Simulation summary

Mg4ZnO5 (C2/m, no. 12)
functional: r²SCAN+rVV10
LTC in the direction of easiest heat flow at 300 K from the phonon Boltzmann equation at the r2SCAN level: 22.99 W m-1 K-1
increase in lattice thermal conductivity on isotopic purification at 300 K (dispersion-corrected r2SCAN): 4.3 %

MgSb2Se4 (C2/m)
functional: r²SCAN+rVV10
G-modulus: 12 GPa
elastic modulus (E): 32 GPa

NbWB3 (Cmcm, no. 63), (170)-oriented surface
functional: r2SCAN
workfunction: 4.48 eV

La2SbO (P4/nmm)
functional: r2SCAN
principal plasma energy ratio ħω_p,mid/ħω_p,max: 1
solar absorption efficiency of a flat surface: 65 %
daylight transmittance at a film thickness of 200 nm: 2 %
−ε_1/ε_2 at 555 nm: 0.00
reflectance at 555 nm: 31 %
polarization-dependent reflectance difference (555 nm): 3 points

PbAl2Br8 (C2/m, no. 12), (110)-oriented surface
functional: r²SCAN+rVV10
surface energy per unit area: 0.07 J m-2

CaMgAl3 (I-4m2, no. 119)
functional: r2SCAN
density ρ: 2.18 g/cm³
formation energy ΔE_cp relative to the most competing phases: 23 meV/atom
cohesive energy (E_coh): 3.12 eV atom⁻¹
DOS at E_F: 0.23 per eV per atom

orthorhombic yttrium tungstate (Pbcn, no. 60), (100)-oriented surface
functional: r2SCAN
surface energy per unit area: 0.40 J m-2

triclinic CaGe2O5
functional: r²SCANh, of the electrons alone, at long wavelengths
refractive index anisotropy (Δn): 0.056
refractive index n: 1.843

ZnCN2 (I-42d)
functional: r2SCAN
E_form: -0.15 eV atom⁻¹

As16S17 (P1)
functional: r²SCAN+rVV10
total magnetic moment per atom: 0.00 μB per atom

Sc4GaS3 (C2/m, no. 12)
functional: r2SCAN
volume: 18.5 Å3/atom

Ca5B3N6 (Im-3m, no. 229)
functional: r²SCAN, with independent particles
extinction coefficient k of the film at 248 nm: 1.15
n_film(248 nm): 2.04

Mg2Si2SbP3 (C2), (201) surface
functional: r2SCAN
surface energy per unit area: 0.77 J m-2

LiIn3P2S2 (Fmm2)
functional: r2SCAN
density ρ: 4.05 g/cm³
cohesive energy (E_coh): 3.35 eV atom⁻¹

Zn2Ti3O8 (P63mc), (11-22) surface
functional: r2SCAN
surface energy per unit area: 1.16 J m-2

HfGa4C4 (P-3m1, no. 164)
functional: HSE06 with spin-orbit coupling
signed inversion gap at the HSE06 level (positive if normal, negative if inverted): 1.21 eV
HSE06 band gap including spin–orbit coupling: 0.00 eV
topological energy gap from the HSE06 hybrid functional: 0.00 eV